transition-state theory on optB88-vdW//r²SCAN+rVV10 run on bare W(110), reaction [C6H5N]H* + SiH2(NEt2)2 → [C6H5N]SiH2(NEt2)* + HNEt2 (SiH2(NEt2)2 = bis(diethylamino)silane) at a full inhibitor layer of aniline (bound by aniline → C6H6N* + ½ H2; 2.7 per nm²), 1.48 nm² cell, gas at 10 Pa (remark: not checked against measurements; an unconfirmed saddle; with estimated vibrations) finished: log10 of the rate constant of the reaction from the adsorbed state in s⁻¹ (250 °C) = -5.0
transition-state theory on rev-vdW-DF2//r²SCAN+rVV10 run on hydroxylated (-111) surface of monoclinic HfO2 with terminal and bridging OH coverages of 2.3 and 2.3 nm⁻², respectively, reaction Hf(NEtMe)4 → Hf(NEtMe)3* + NEtMe* (with further changes of bonds; Hf(NEtMe)4 = tetrakis(ethylmethylamido)hafnium), 1.31 nm² cell, gas at 10 Pa (remark: this method missed its lab check on sticking probabilities; crowded by its periodic images; with estimated vibrations) finished: log10 of the rate constant of the reaction from the adsorbed state in s⁻¹ (250 °C) = 6.1